nitrogen dangling bond with three Ga neighbours plus an added H atom, near the interface of a HfO$_{2}$ on GaN(0001) stack, 1.2 Å inside GaN from interface 2, HfO$_{2}$/GaN on the (000-1) N face | r²SCAN (remark: one site in one model; a lower structure may be missing; not checked against measurements) | binding energy (positive if bound) relative to interstitial H 5.1 Å into the GaN (Fermi level at the VBM of GaN) 1.61 eV | binding energy (positive if bound) relative to interstitial H 5.1 Å into the GaN (Fermi level at mid-gap of GaN) 1.82 eV | binding energy (positive if bound) relative to interstitial H 5.1 Å into the GaN (Fermi level at the CBM of GaN) 1.82 eV
O on N's site with added H near the interface of Al2SiO5 on GaN(0001), 4.1 Å inside GaN from interface 1, Al$_{2}$SiO$_{5}$/GaN on the (0001) Ga face | HSE06 (remark: one site in one model; not checked against measurements) | binding energy (positive if bound) relative to interstitial H 5.1 Å into the GaN (Fermi level at the CBM of GaN) 1.01 eV